Simulation summary

trigonal Cd3ZnS3Te [P3m1, #156], under biaxial strain of +3% in the (0001) plane | Stillinger-Weber (force field) | volume: 26.3 Å³ per atom
ZrRhPdAl [I-4m2] | r2SCAN+SOC | volume: 16.0 Å³ per atom